{"formula": "Mn4NiAl5", "sg": "P4/mmm", "case": "-1% biaxial strain in the (100) plane", "xc": "PBEsol+DMFT", "largest lasting moment of a d shell in the paramagnet [μB]": 2.461, "largest instantaneous moment of a d shell [μB]": 2.899}
{"formula": "AlC2InV4", "sg": "P-6m2", "xc": "PBEsol+DMFT", "largest lasting moment of a d shell in the paramagnet [μB]": 0.178, "largest instantaneous moment of a d shell [μB]": 1.814, "mass enhancement of the quasiparticles": 1.224}
{"formula": "Co3PdPt", "sg": "Imm2", "xc": "PBEsol+DMFT", "largest lasting moment of a d shell in the paramagnet [μB]": 1.303, "largest instantaneous moment of a d shell [μB]": 1.792, "mass enhancement of the quasiparticles": 2.904}
{"formula": "Fe3B (triiron boride)", "sg": "I-42m", "xc": "PBEsol+DMFT", "largest lasting moment of a d shell in the paramagnet [μB]": 0.969, "largest instantaneous moment of a d shell [μB]": 1.990, "mass enhancement of the quasiparticles": 2.164}
{"formula": "Ir4Rh4Zn4Al3Ga", "sg": "P-42m", "xc": "PBEsol+DMFT", "largest lasting moment of a d shell in the paramagnet [μB]": 0.043, "largest instantaneous moment of a d shell [μB]": 1.109, "mass enhancement of the quasiparticles": 1.048}
{"formula": "MnCu3Te4", "sg": "P-43m", "xc": "PBEsol+DMFT", "largest lasting moment of a d shell in the paramagnet [μB]": 3.145, "largest instantaneous moment of a d shell [μB]": 3.440}
{"formula": "O9Pb3RuTiZr", "sg": "Amm2", "case": "+2.4% biaxial strain parallel to (100), zero out-of-plane strain", "xc": "PBEsol+DMFT", "largest lasting moment of a d shell in the paramagnet [μB]": 1.555, "largest instantaneous moment of a d shell [μB]": 1.984}
{"formula": "Co2B (dicobalt boride)", "sg": "I4/mcm", "xc": "PBEsol+DMFT", "largest lasting moment of a d shell in the paramagnet [μB]": 0.433, "largest instantaneous moment of a d shell [μB]": 1.483, "mass enhancement of the quasiparticles": 1.740}
{"formula": "Ti7Te", "sg": "Fm-3m", "xc": "PBEsol+DMFT", "largest lasting moment of a d shell in the paramagnet [μB]": 0.352, "largest instantaneous moment of a d shell [μB]": 1.700, "mass enhancement of the quasiparticles": 1.247}
{"formula": "Fe2Mn3Ni2", "sg": "Imm2", "case": "P = 20 GPa", "xc": "PBEsol+DMFT", "largest lasting moment of a d shell in the paramagnet [μB]": 0.788, "largest instantaneous moment of a d shell [μB]": 2.109, "mass enhancement of the quasiparticles": 1.754}
{"formula": "C4Cl3CoO4Si", "sg": "R3", "xc": "PBEsol+DMFT", "largest lasting moment of a d shell in the paramagnet [μB]": 0.000, "largest instantaneous moment of a d shell [μB]": 1.281}
{"formula": "CuS (copper(II) sulfide)", "sg": "P63mc", "xc": "PBEsol+DMFT", "largest lasting moment of a d shell in the paramagnet [μB]": 0.027, "largest instantaneous moment of a d shell [μB]": 0.553, "mass enhancement of the quasiparticles": 1.040}
{"formula": "Na2O4ScTi", "sg": "P2/m", "case": "ε_biax = +1.6% in the (001) plane", "xc": "PBEsol+DMFT", "largest lasting moment of a d shell in the paramagnet [μB]": 0.934, "largest instantaneous moment of a d shell [μB]": 1.326}
{"formula": "Co2Se", "sg": "Cmcm", "xc": "PBEsol+DMFT", "largest lasting moment of a d shell in the paramagnet [μB]": 0.544, "largest instantaneous moment of a d shell [μB]": 1.565, "mass enhancement of the quasiparticles": 1.869}
{"formula": "CuNi3Pt4", "sg": "P4/mmm", "xc": "PBEsol+DMFT", "largest lasting moment of a d shell in the paramagnet [μB]": 0.336, "largest instantaneous moment of a d shell [μB]": 1.062, "mass enhancement of the quasiparticles": 1.532}
{"formula": "Fe2CoNiGe8", "sg": "Immm", "xc": "PBEsol+DMFT", "largest lasting moment of a d shell in the paramagnet [μB]": 0.475, "largest instantaneous moment of a d shell [μB]": 1.688, "mass enhancement of the quasiparticles": 1.577}